Computed values

Crystal; Space group; Case; Theory; Remark; Result
MgTiZn6; P4/mmm; neutral Mg vacancy, 32-atom cell, from the pure elements; DFT (PBEsol); -; formation energy E_f 1.09 eV
HgZnSSe; Cm; -; PET-MAD-S 1.6+D3(BJ) (machine-learned potential); -; "Voigt–Reuss–Hill shear modulus 18.49 GPa; isotropic Young's modulus in the Voigt–Reuss–Hill (VRH) scheme 50.32 GPa; ν_H 0.361; polycrystalline longitudinal sound velocity 3.598 km s⁻¹; aggregate shear-wave velocity V_S 1.679 km s⁻¹; Debye temperature Θ_D from the average sound velocity 195.5 K"
Pt2AgZn2(100) slab; P4/mbm; slab thickness = 7.3 Å; HSE06 hybrid DFT; doubtful: the k-mesh, or the interpolation on it, may be too coarse; work function φ 4.67 eV
In2Al4AsSb5; P1; neutral arsenic antisite on the antimony site (As_Sb) (site 1 of 5), 24-atom cell, chemical potentials of the pure elements; TM; doubtful: it includes the strain energy of another functional's geometry; formation energy E_f -0.34 eV